First-principles data

With r2SCAN+rVV10, we obtain for N₂ on Si(111) whose top Si atoms each carry one Cl (coverage 0.87 × 10¹⁴ cm⁻², molecular state) a nearest nonbonded approach of adsorbate N to surface Cl of 3.50 Å and a largest change in N-N bond length on adsorption of 0.001 Å.
Calculations on SiMe3(NMe2) adsorbed on chlorinated α-Al2O3(0001), with 5.1 terminal Cl and 5.1 bridging OH per nm² (coverage 0.73 × 10¹⁴ cm⁻², molecular state) with r2SCAN+rVV10 yield a nearest nonbonded approach of adsorbate N to surface Cl of 3.21 Å.